Computed values

polar orthorhombic (Pca21) HfO2 with Sc on 6.25% of the cation sites and compensating vacancies on 1.56% of the O sites, (001) film, εxx = εyy = -3%, single SQS cell (Hf30Sc2O63), lowest unconstrained switching pathway found, 32 f.u. switched | r2SCAN+rVV10 | transition-state cell volume normalized per cation site 31.96 Å^3 | theoretical electronic band gap (at the transition state) 4.0 eV
wurtzite AlN with Mg on 8.33% of the cation sites and O on 8.33% of the anion sites, 0 GPa, one Al44Mg4N44O4 quasirandom supercell, lowest of the unconstrained ferroelectric switching paths found, 48 formula units | r2SCAN+rVV10 | transition-state cell volume normalized per cation site 21.38 Å^3 | c/a ratio at the saddle point 1.611 | theoretical electronic band gap (at the transition state) 4.1 eV
polar orthorhombic (Pca21) ZrO2 with Ba on 3.12% of the cation sites and compensating vacancies on 1.56% of the O sites, (111) film at -2% biaxial strain, one quasi-random Zr31BaO63 cell, uniform polarization reversal with oxygen crossing the cation planes, through Pbcm | r2SCAN+rVV10 | transition-state cell volume normalized per cation site 32.98 Å^3 | theoretical electronic band gap (at the transition state) 4.0 eV
polar orthorhombic (Pca21) ZrO2 with Ga on 6.25% of the cation sites and F on 3.12% of the anion sites, 0 GPa, one Zr30Ga2O62F2 quasirandom supercell, lowest of the unconstrained ferroelectric switching paths found, 32 formula units | r2SCAN+rVV10 | transition-state cell volume normalized per cation site 34.01 Å^3 | theoretical electronic band gap (at the transition state) 4.5 eV
polar orthorhombic Hf0.5Zr0.5O2 (space group 29) with a cation-site Ti fraction of 6.25%, (111)-oriented film at -2% epitaxial strain, biaxial, one Hf15Zr15Ti2O64 special quasirandom structure, uniform switching through the Pbcm phase, oxygen ions passing through the cation planes | r2SCAN+rVV10 | transition-state cell volume normalized per cation site 31.91 Å^3 | theoretical electronic band gap (at the transition state) 3.5 eV
orthorhombic (oIII, Pca2_1) HfO2 with 1.56% of its oxygen sites left vacant without charge compensation, (111) film at 0% biaxial strain, Hf32O63 cell, lowest unconstrained path found for polarization reversal in 32 formula units | r2SCAN+rVV10 | transition-state cell volume normalized per cation site 33.34 Å^3 | theoretical electronic band gap (at the transition state) 2.1 eV
Hf0.5Zr0.5O2 (Pca2₁), (011) thin film under -1% biaxial strain, one quasirandom Hf16Zr16O64 supercell | r2SCAN+rVV10 | cell volume normalized per cation site 33.13 Å^3 | average polar anion displacement relative to the fluorite structure 0.293 Å | half the trace of the in-plane stress tensor (tensile positive) -3.8 GPa
wurtzite AlN with an Y cation site fraction of 8.33% and every dopant column along c fully occupied, Al44Y4N48 cell at zero stress, uniform ferroelectric switching through the h-BN-like structure | r2SCAN+rVV10 | transition-state cell volume normalized per cation site 20.71 Å^3 | c/a ratio at the saddle point 1.296 | theoretical electronic band gap (at the transition state) 3.2 eV
V-substituted orthorhombic Pca2_1 ZrO2 (V on 12.5% of cation sites) compensated by vacancies on 3.12% of cation sites, σ = 0, Zr27V4O64 SQS (one configuration), homogeneous P reversal through Pbcm, O anions traversing the metal planes | r2SCAN+rVV10 | transition-state cell volume normalized per cation site 32.55 Å^3 | theoretical electronic band gap (at the transition state) 1.9 eV
wurtzite Al0.83Sc0.17N with 12.5% Y on the cation sublattice, zero external stress, single Al34Sc8Y6N48 SQS cell, concerted ferroelectric switching via layered hexagonal geometry | r2SCAN+rVV10 | transition-state cell volume normalized per cation site 22.45 Å^3 | c/a ratio at the saddle point 1.272 | theoretical electronic band gap (at the transition state) 2.1 eV
zinc blende AlN with Ca on 8.33% of the cation sites and Zr on 8.33% of the cation sites, stress-free, one quasi-random Al40Ca4Zr4N48 cell | r2SCAN+rVV10 | cell volume normalized per cation site 22.54 Å^3
polar orthorhombic (Pca21) Hf0.5Zr0.5O2 with Mg on 3.12% of the cation sites and compensating vacancies on 1.56% of the O sites, (111) film at +1% biaxial strain, one quasi-random Zr16Hf15MgO63 cell | r2SCAN+rVV10 | cell volume normalized per cation site 33.91 Å^3 | average polar anion displacement relative to the fluorite structure 0.263 Å | half the trace of the in-plane stress tensor (tensile positive) 3.8 GPa
rs-AlN with 83.3 cation% Ga, fully relaxed, single Ga40Al8N48 SQS | r2SCAN+rVV10 | cell volume normalized per cation site 18.30 Å^3
AlN in the B4 (wurtzite) structure, (0001) film, 0% biaxial strain, homogeneous polarization switching via the h-BN-like structure | r2SCAN+rVV10 | transition-state cell volume normalized per cation site 18.31 Å^3 | c/a ratio at the saddle point 1.414 | theoretical electronic band gap (at the transition state) 4.3 eV
silicon-doped Pca2_1 ZrO2 (6.25% of cation sites) with the dopants filling neighbouring cation planes perpendicular to the polar c axis successively, Zr30Si2O64 supercell, cell shape and volume relaxed to zero stress | r2SCAN+rVV10 | cell volume normalized per cation site 33.82 Å^3 | average polar anion displacement relative to the fluorite structure 0.253 Å
wurtzite GaN with 16.7% Gd on the cation sublattice, (0001) film, εxx = εyy = +1%, single SQS cell (Ga40Gd8N48), lowest unconstrained switching pathway found, 48 f.u. switched | r2SCAN+rVV10 (remark: 4f levels left out) | transition-state cell volume normalized per cation site 25.27 Å^3 | c/a ratio at the saddle point 1.591 | theoretical electronic band gap (at the transition state) 1.9 eV
wurtzite ZnO with 66.7% Mg on the cation sublattice, 0 GPa, one Mg32Zn16O48 quasirandom supercell, lowest of the unconstrained ferroelectric switching paths found, 48 formula units | r2SCAN+rVV10 | transition-state cell volume normalized per cation site 22.86 Å^3 | c/a ratio at the saddle point 1.398 | theoretical electronic band gap (at the transition state) 3.0 eV
polar orthorhombic (Pca21) Hf0.5Zr0.5O2 with Ca on 6.25% of the cation sites and compensating vacancies on 3.12% of the O sites, fully relaxed at zero stress, one Hf15Zr15Ca2O62 special quasirandom structure, uniform switching path that exchanges the polar and spacer layers | r2SCAN+rVV10 | transition-state cell volume normalized per cation site 33.89 Å^3 | theoretical electronic band gap (at the transition state) 4.1 eV
tetragonal (P42/nmc) ZrO2 with N on 1.56% of the anion sites and F on 1.56% of the anion sites, Zr32O62NF supercell, cell shape and volume relaxed to zero stress | r2SCAN+rVV10 | cell volume normalized per cation site 33.65 Å^3
polar orthorhombic (Pca21) HfO2 with V on 6.25% of the cation sites and N on 3.12% of the anion sites, stress-free, one quasi-random Hf30V2O62N2 cell, uniform polarization reversal with oxygen crossing the cation planes, through Pbcm | r2SCAN+rVV10 | transition-state cell volume normalized per cation site 32.09 Å^3 | theoretical electronic band gap (at the transition state) 2.5 eV
polar orthorhombic (Pca21) Hf0.5Zr0.5O2 with Sc on 6.25% of the cation sites and compensating vacancies on 1.56% of the O sites, (001) film at -2% biaxial strain, one quasi-random Hf15Zr15Sc2O63 cell, uniform polarization reversal through the tetragonal structure | r2SCAN+rVV10 | transition-state cell volume normalized per cation site 32.55 Å^3 | theoretical electronic band gap (at the transition state) 4.3 eV
rock salt Al0.67Sc0.33N with O on 6.25% of the anion sites and compensating vacancies on 2.08% of the cation sites, stress-free, one quasi-random Al31Sc16N45O3 cell | r2SCAN+rVV10 | cell volume normalized per cation site 18.67 Å^3
GaN in the flat-layer P6_3/mmc-type hexagonal structure (planarity imposed), 25% of cation sites occupied by Er, fully relaxed, single Ga36Er12N48 SQS | r2SCAN+rVV10 | cell volume normalized per cation site 24.70 Å^3 | ratio of lattice constants c/a 1.365
wurtzite Al0.75Sc0.25N in which Mg replaces 6.25% of the cations and 2.08% of the N sites are left vacant for charge compensation, zero external stress, single Al33Sc12Mg3N47 SQS cell, concerted ferroelectric switching via layered hexagonal geometry | r2SCAN+rVV10 | transition-state cell volume normalized per cation site 21.75 Å^3 | c/a ratio at the saddle point 1.299 | theoretical electronic band gap (at the transition state) 0.8 eV